PBEsol gives the (11-20) surface of KCrO2 (P63/mmc) (6.1 Å film) (remark: not the ground state) an electron affinity of 1.3 eV.
r2SCAN+D3(BJ)-ATM gives a sheet of MoSSe (remark: doubtful) an electron affinity of 4.6 eV.
HSE06+D3 predicts that a 2D sheet of WMoSSe₃ (Pmc2₁, #26) (1 layer) (remark: doubtful) has an electron affinity of 3.7 eV.
mTASK predicts that a sheet of Sb4S2SeTe3 (Cm) (2 layers) (remark: doubtful) has an electron affinity of 5.5 eV.
HSE06 predicts that the (001) facet of gadolinium zirconium oxide (Gd₂ZrO₅) (Cmcm, #63) (5.4 Å film) has an electron affinity of 1.2 eV.
r2SCAN gives the (010) surface of GeO2 (Pna21) (14.3 Å film) an electron affinity of 5.3 eV.
PBEsol gives the (100) facet of rubidium monouranate (Rb₂UO₄) (I4/mmm, #139) (6.5 Å film) an electron affinity of 2.8 eV.
HSE06+D3(BJ) predicts that a 2D sheet of HfPtSe₂Te₂ (Cm, #8) (2 layers) (remark: doubtful) has an electron affinity of 4.8 eV.
LDA predicts that the (110) facet of MoGeO₄ (I4₁md, #109) (4.5 Å film) has an electron affinity of 4.8 eV.
r2SCAN gives the (010) surface of CdSnAsSb (Cc) (17.9 Å film) an electron affinity of 4.4 eV.
PBEsol predicts that the (100) facet of tin germanide (SnGe₃) (C2, #5) (4.2 Å film, hydrogen-capped) has an electron affinity of 3.3 eV.
HSE06 predicts that the (112̄0) facet of Pb₃Se₂Te (P3̄m1, #164) (4.4 Å film) has an electron affinity of 3.1 eV.
LDA gives a 2D sheet of zirconium platinum selenide (ZrPtSe₄) (C2/m, #12) (1 layer) an electron affinity of 4.9 eV.
rVV10 predicts that a 2D sheet of SnI₂O₆F₂ (P2₁, #4) (1 layer) has an electron affinity of 4.4 eV.
HISS predicts that a 2D sheet of Sn₄GeS₄Se₆ (Cm, #8) (2 layers) has an electron affinity of 5.4 eV.
HSE06 predicts that the (010) surface of Be2ZnSe3 (Cc) (5.6 Å film) has an electron affinity of 3.4 eV.